Calculated properties

At the optB88-vdW+U level, titanium substituting for manganese (Ti_Mn) in magnesium manganese(III) oxide (space group Fddd, orthorhombic) (1 in 8) shows a net spin moment of the cell of 3.002 μB and a largest spin moment on one atom of 4.561 μB.

At the sX-LDA level, zinc substituting for indium (Zn_In) (next to 1 In and 3 Te) in In₂SeTe (space group P6̄m2, hexagonal) (1 in 16) (remark: doubtful) shows a net spin moment of the cell of 0.500 μB and a largest spin moment on one atom of 0.069 μB.

At the DFT (r2SCAN) level, a neutral Ca vacancy in a sheet of Ca2MnBr6 (27-atom cell) shows a net spin moment of the cell of 13 μB and a largest spin moment on one atom of 4.558 μB.

According to DFT (PBEsol), silicon substituting for arsenic (Si_As) in As₂BaO₈Ti (space group C2/m, monoclinic) (1 in 8) has a net spin moment of the cell of 0.986 μB and a largest spin moment on one atom of 0.257 μB.